First-principles data

a single Co adatom on Ta(100)
functional: RPBE
remark: the same calculation in r2SCAN+rVV10 missed its lab check on metal adatoms
E$_{ad}$, free-atom reference (negative for exothermic adsorption): -4.770 eV

PtF$_6$* + B* → PtF$_5$* + BF* step on the (111) surface of Pt
functional: RPBE//rev-vdW-DF2
activation energy relative to the separately adsorbed reactants: 0.35 eV

N$_2$O* → N$_2$* + O* on acac-precovered Ir(111) (3.1 acac/nm²), 1.61 nm² cell, acac: acetylacetonate
functional: rev-vdW-DF2
remark: not checked against measurements; an adsorbed state may be short-lived; the layer rearranges into a lower form than its reference; the layer has a lower arrangement that the search missed; the search may have missed a lower arrangement of the layer
Δ$_r$E for separately adsorbed species: -1.48 eV

polar orthorhombic (Pca21) Hf$_{0.5}$Zr$_{0.5}$O$_2$ with Ba on 3.12% of the cation sites and Ta on 6.25% of the cation sites, stress-free, Zr$_{15}$Hf$_{14}$Ta$_2$BaO$_{64}$ SQS supercell, one configuration
functional: HSE06
remark: not checked against measurements
calculated bandgap energy (counting any defect levels): 5.06 eV

SiHCl2 adsorbed on Ru/Si-terminated CsCl-type RuSi(110) precovered with 2.1 tmm per nm², 0.97 nm² cell, tmm: trimethylenemethane
functional: rev-vdW-DF2
remark: this method missed its lab check on clean surfaces
formation energy relative to HCl(g), SiH$_4$(g) and H$_2$(g): -3.13 eV
change in adsorption energy relative to the clean surface (positive = weaker binding): -0.03 eV

the gas-phase protolysis Rh(C2H4)2(acac) + PH3 → Rh(C2H4)2(PH2) + Hacac, Hacac: acetylacetone (enol), acac: acetylacetonate
functional: r2SCAN-D4//ωB97X-D3(BJ)
remark: the same calculation in ωB97M-V missed its lab check on activation energies; the saddle lies below the separated products
ΔH‡(298 K) relative to separated reactants on the singlet surface: 62.1 kJ mol⁻¹

wurtzite gallium(III) nitride, Pd substituting for Ga, charge -1, spin 1, about Cs symmetry, nucleus: Ga with 4 N at 1.91 to 1.97 Å, 3.2 Å from the atom with the most spin, mean of 2 alike
functional: HSE06
remark: the isotropic part lacks core polarization
Fermi contact term for ⁶⁹Ga: -14.5 MHz
dipolar hyperfine coupling T(⁶⁹Ga) (A∥ = A$_{iso}$ + 2T): -0.54 MHz

free-standing rock-salt (Fm-3m) ZnO(110) slab with 10 cation layers, cell: 2×2, cell area: 51 Å², HF uptake: 3 per face per cell
functional: r2SCAN+rVV10
remark: not checked against measurements; sensitive to the arrangement of H
magnitude of the vacuum-level offset between the two faces: 0.00 eV
ionisation potential shift relative to the clean slab (measured from the bulk valence band maximum, averaged over the two faces): 0.39 eV

restructured fluorinated β-phase Ga$_2$O$_3$(010) slab with bridging and terminal F, 0.7 O per square nanometre each swapped for 2 F, 1.37 nm² surface cell
functional: r2SCAN+rVV10
remark: a rebuilt layer, which a real surface needn't reach; from a provisional projection
average ICOHP per intact back bond to F or O on the modified surface, for surface Ga coordinated by 1 added F: -5.11 eV

H$_2$O$_2$/NH$_3$ oxidation of the Ge-Ge bond in GeH$_2$(OH)-GeH$_3$, a cluster model of germanium, in water, 3 additional explicit water molecules, 1 M preassociated etchant, single-step oxidation
functional: ωB97M-V/SMD//B3LYP-D4
remark: this method missed its lab check
G$_{rel}$ of the reactant complex (RC) at 25 °C, with the infinitely separated reactants set to zero: 19.7 kJ mol⁻¹
Gibbs energy of the transition state relative to the separated reactants (2 Ge-O bonds form, Ge-Ge breaks, O-O breaks and H transfer, 25 °C): 114.0 kJ mol⁻¹
ΔG of the product complex vs. separated reactants (25 °C): -351.0 kJ mol⁻¹

reaction MoH2Cp2* → MoH2(Cp)* + (Cp)* on Si-terminated tetragonal MoSi2(112) precovered with 6.1 Cl per nm², surface cell area 1.65 nm²
functional: optB88-vdW//rev-vdW-DF2
remark: the same calculation in rev-vdW-DF2 missed its lab check on clean surfaces' barriers; the surface itself rearranges; the layer rearranges into a higher form than its reference, and a lower one may exist; the search may have missed a lower arrangement of the layer; may include a further rebuilding of the surface; DFT didn't follow the whole path; it binds differently on the clean surface; the clean surface's value is doubtful
transition-state destabilization relative to the clean surface, both energies referenced to the gas (positive = less stable): 1.78 eV

T-phase (P42/nmc) HfO$_2$ (101) film with 6 layers of metal ions and vacuum on both sides, indexed using lattice constants 3.6 × 3.6 × 5.2 Å, uncoated, 1 V_O and 1 Hf-site Ba per lateral cell of 45 Å², dopants confined to the second cation plane from the top
functional: r2SCAN+rVV10
remark: not checked against measurements; the doped film is only metastable
average bond-vector distortion on doping, cation layer 1 counted from the dopant side: 0.61 Å
average bond-vector distortion on doping, cation layer 2 counted from the dopant side: 0.64 Å
average bond-vector distortion on doping, cation layer 3 counted from the dopant side: 0.34 Å
average bond-vector distortion on doping, cation layer 4 counted from the dopant side: 0.10 Å
average bond-vector distortion on doping, cation layer 5 counted from the dopant side: 0.03 Å
average bond-vector distortion on doping, cation layer 6 counted from the dopant side: 0.03 Å